Simulation summary

reaction Ru(acac)2(CO)2* → Ru(acac)2(CO)* + CO* on Al/Ru-terminated RuAl(110), acac: acetylacetonate | rev-vdW-DF2 | Ru-C distance in the transition state (breaking bond) 2.77 Å | magnitude of the transition state's imaginary frequency (rigid slab) 63 cm-1 | net Bader charge on the adsorbate in the transition state -1.72 e | zero-point correction to the forward barrier 0.05 eV
reaction Ru(PhEt)(chd)* → Ru(chd)* + PhEt* on Ru(0001) precovered with 3.8 NH per nm², 1.59 nm² cell, PhEt: ethylbenzene, chd: 1,3-cyclohexadiene | rev-vdW-DF2 | Ru-C distance in the transition state (breaking bond) 2.24 Å | magnitude of the transition state's imaginary frequency (rigid slab) 50 cm-1 | net Bader charge on the adsorbate in the transition state -0.41 e | zero-point correction to the forward barrier -0.09 eV